Simulation summary

Q: What does DFT (PBEsol) give for cubic intermetallic LiTaRu2 (Fm-3m, no. 225)?
A: The logarithmic mean energy of the phonons that couple is 15.0 meV, the London penetration depth without defects is 47 nm, the coherence length without defects is 275 nm, the spread of the superconducting gap over the Fermi surface is 57 % and the product of λ and the phonons' mean square energy is 171 meV².

Task: estimate the DFT (PBEsol) result for La3Ge (Cmcm).
Answer: logarithmic mean energy of the phonons that couple 6.7 meV, London penetration depth without defects 99 nm, coherence length without defects 27 nm, spread of the superconducting gap over the Fermi surface 23 % and product of λ and the phonons' mean square energy 77 meV²